Computed values

With WC, we obtain for tetragonal CuCdHgAlSe4 [I-4] (remark: doubtful: it includes the strain energy of another functional's geometry) an energy of mixing from CuHg2AlSe4 and CuCd2AlSe4 in the I-4 structure of 0.393 meV/atom.